{"compound": "Zr2RhIrBi2", "space_group": "P-4m2", "method": "r2SCAN+D4", "volume [Å³/atom]": 21.9}